Calculated properties

Q: What does HSE06-D3(BJ)//r2SCAN+rVV10 give for the etch step (*CH2)SiF2(CH3) + HF(g) + NH3(g) → *CH3 + NH3(g) + SiF3(CH3)(g) (HF breaking the last Si-C back bond, with NH3 as the proton's relay) on α-cristobalite SiO2(101) with 4.9 single silanols per nm² (1.63 nm² cell) (remark: r2SCAN+rVV10 missed its lab check on barriers; a higher saddle may lie on the way; a lower adsorbed state, with the proton already passed, may exist; the saddle covers only a later part of the step)?
A: The E_act (adsorbed reactants → TS) is 1.57 eV.

Q: What does DFT-HSE06 give for a vacancy of Ga next to a vacancy of O in beta-Ga2O3 [C2/m] (charge 0, spin 1/2, on the Ga site with 4 O at a mean 1.84 Å and the O site with 3 Ga at a mean 1.91 Å, about Cs symmetry, nucleus: Ga with 4 O at 1.82 to 1.87 Å, 4.29 Å from the atom with the most spin) (remark: the isotropic part lacks core polarization)?
A: The ⁶⁹Ga isotropic hyperfine coupling is -3.93 MHz and the ⁶⁹Ga anisotropic hyperfine parameter b (A∥ = a + 2b) is 0.39 MHz.

Q: What does ωB97M-V//ωB97X-D3(BJ) give for the gas-phase dissociation Sn(NHMe)(NEtMe) → Sn(NHMe) + NEtMe (remark: not checked against measurements)?
A: The energy required to break the bond at T = 0 K is 2.60 eV.

Task: estimate the HSE06 ΔSCF on r2SCAN+rVV10 geometries result for an O atom (bonded to 2 H, and to Si of the surface) of intact adsorbed H2O on bare Si(100), with buckled dimers (p(2×2)) (coverage 0.85 per nm²).
Answer: oxygen 1s ionisation energy referred to the adsorbate-free surface's vacuum level after calibration against a single measured line 540.00 eV

Task: estimate the scalar-relativistic LDA result for the isolated neutral Y–Re diatomic system (lowest electronic state found, head-on collision, by centre-of-mass energy) (remark: not checked against measurements; lacks spin-orbit coupling, which matters here).
Answer: apsis of the collision at 1 eV 1.724 Å, apsis of the collision at 3 eV 1.669 Å, apsis of the collision at 10 eV 1.548 Å, apsis of the collision at 30 eV 1.382 Å and apsis of the collision at 100 eV 1.155 Å

Q: What does r2SCAN+rVV10 give for rutile TiO2 codoped with 2 Al_Ti and 1 Mo_Ti per 8 f.u. (lowest arrangement found, stress-free, space group Imm2) (remark: not checked against measurements)?
A: The mean Ti–X distance (X = bonded atom) is 1.926 Å, the minimum Ti bond distance d_min is 1.819 Å, the effective coordination number (ECoN) of Ti is 5.3, the largest titanium shift from the ideal position is 0.25 Å, the mean Al–X distance (X = bonded atom) is 1.907 Å and the minimum Al bond distance d_min is 1.863 Å.

Task: estimate the scalar-relativistic r2SCAN result for the isolated neutral Na–Y diatomic system (lowest electronic state found, classical scattering by the repulsive part of the potential, Y striking Na at rest, by laboratory energy) (remark: not checked against measurements).
Answer: nuclear stopping cross-section εn at an incident energy of 487 eV 551 eV Å², nuclear stopping cross-section εn at an incident energy of 1460 eV 906 eV Å², nuclear stopping cross-section εn at an incident energy of 4867 eV 1500 eV Å² and nuclear stopping cross-section εn at an incident energy of 14602 eV 2040 eV Å²

Q: What does r2SCAN+rVV10 give for an N atom (in C4H13AlN; bonded to 3 C and Al) of reacted AlH3(NEtMe2) (split into C4H13AlN (on Cu) and H (on Cu)) on bare Cu(111) (coverage 1.14 per nm²) (remark: other products may be lower)?
A: The smallest bonded N–C distance is 1.48 Å, the max. N-C bond distance is 1.50 Å, the d(N–Al) is 2.06 Å and the height above the topmost non-hydrogen atom of the adsorbate-free surface is 3.5 Å.

Q: What does r2SCAN+rVV10 give for one Cd atom on free-standing pristine monolayer 1H-WS2 (where it lands) (remark: this method missed its lab check)?
A: The atom-to-midplane distance of the sheet is 4.51 Å.

Task: estimate the DFT-r2SCAN result for symmetric [1-100] tilt GB on the (33-64) plane in hcp Ru (remark: a lower structure may exist; may depend on the cell's size).
Answer: radius of the largest interstitial hole, to the nearest nucleus 2.12 Å

Q: What does PBEsol on HSE06 geometries give for the model's 4 O atoms bonded to two Zn and one Ga in the amorphous InGaZn4O7 in a stack of HfO2 on InGaZn4O7 (both amorphous) (remark: atoms' shifts narrowly missed their lab check; one small model of the interface)?
A: The average O 1s binding-energy shift in the initial-state approximation, referenced to the mean of the oxygen atoms inside the amorphous InGaZn4O7 is -0.28 eV, the min. initial-state O 1s CLS (vs. a-InGaZn4O7 interior average) is -0.46 eV and the maximum initial-state O 1s XPS chemical shift, measured from the mean peak position inside the amorphous InGaZn4O7 is -0.14 eV.

Q: What does binary-encounter-Bethe (BEB) theory on Hartree-Fock orbitals with an ωB97M-V threshold give for gaseous Nb(NtBu)F3 (name: (tert-butylimido)trifluoroniobium) (remark: not checked against measurements; Hartree-Fock's electronic state may differ from DFT's)?
A: The peak total electron-impact ionisation cross-section is 18.0 Å² and the electron impact energy at maximum σ_ion is 90 eV.

Task: estimate the DFT-HSE06 result for an O atom (bonded to 1 H at 0.98 Å, 1 Al at 2.01 Å and 1 In at 2.12 Å; bonded to the added H; 0.7 Å into the amorphous In3GaZn2O8 from the interface) at an O vacancy with added 2 H (charge +2; 2.0 Å into the amorphous In3GaZn2O8 from the interface) in a stack of amorphous Al2O3 on amorphous In3GaZn2O8 (remark: one small model of the interface; includes a wider rearrangement of the stack; the passivant doesn't stay bonded at the defect).
Answer: IAO-derived net atomic charge q(O) in the ground state -0.75 e

Q: What does collision-limit rate theory on ωB97M-V//ωB97X-D3(BJ) give for the ligand-exchange pathway from Ni(CH2CHCH2)2 + Al(CH3)3 to Ni(CH2CHCH2)(CH3) + Al(CH2CHCH2)(CH3)2 in the gas phase (remark: not checked against measurements; no saddle was found, and the real rate may be far lower; one step's saddle wasn't found in DFT)?
A: The log₁₀ of the upper-bound fraction of reactive collisions at 100 °C (infinite-pressure limit) is -17.3, the log₁₀ of the upper-bound fraction of reactive collisions at 200 °C (infinite-pressure limit) is -13.2, the log₁₀ of the upper-bound fraction of reactive collisions at 300 °C (infinite-pressure limit) is -10.6 and the log₁₀ of the upper-bound fraction of reactive collisions at 400 °C (infinite-pressure limit) is -8.7.

Task: estimate the r2SCAN+rVV10 result for Mg and Ti co-doped wurtzite AlN (8.33% and 8.33% of cation sites, respectively) ((0001) film at +2% biaxial strain, one quasi-random Al40Mg4Ti4N48 cell, single domain) (remark: not checked against measurements).
Answer: second-order elastic constant C11 337 GPa, second-order elastic constant C12 118 GPa, second-order elastic constant C13 114 GPa, second-order elastic constant C33 252 GPa and second-order elastic constant C44 121 GPa

Task: estimate the ωB97M-V//r2SCAN+rVV10 result for the etch step *AsH + HCl(g) → Cl (on 2 Ga) + *AsH-H (HCl splitting its H-Cl bond) on GaAs(100)-(2×2), ending in As dimers with one H each (1.28 nm² cell) (remark: not checked against measurements).
Answer: energy of adsorption before the reaction step (negative if bound) -0.32 eV and reaction energy relative to the separated reactants -0.71 eV